First-principles data

## 4H-Ge (space group P63/mmc)
HSE06 results
valence band complexity factor Nv*K* from HSE06: 0.8
hole mass mh along the lowest-mass direction with the HSE06 hybrid functional: 0.25 m_0
largest eigenvalue of the HSE06 hole effective mass tensor: 0.55 m_0
smallest HSE06-calculated vertical energy distance from the hole band to the next band near the VB edge: 0.07 eV
assured HSE06 complexity factor for holes: 0.8
assured DOS mass md* for holes from HSE06: 0.25 m_0

## hexagonal Mn3TaHf2 (space group P63/mmc)
r²SCAN+rVV10 results
ΔHf: -0.14 eV per atom

## Hf2Be17 (space group R-3m)
r2SCAN results
incompressibility: 134 GPa

## (011) MnP-type PdSi surface (space group Pnma)
r2SCAN results
surface energy σ: 1.18 J/m²

## tetragonal HfSiTe (space group P4/nmm)
r²SCAN+rVV10 results
incompressibility: 54 GPa

## triclinic Mo8CdEu4Cs3O32 (space group P1)
r2SCAN results
crystal density: 5.09 g/cc
energy above the convex hull of competing phases: 8 meV per atom
cohesive energy: 5.53 eV per atom
density of states at the Fermi level: 0.33 per eV per atom

## ErIrGa (space group Pnma)
r2SCAN results
remark: 4f moments left out
net spin moment: 0.00 Bohr magnetons per atom

## rhombohedral BiY3O6 (space group R-3), substitutional Ni on the Y site (NiY)
the study of a defect (r²SCAN, against HSE06's band edges) results
defect formation energy for a midgap Fermi level, minimized over the allowed atomic chemical potentials: 0.27 eV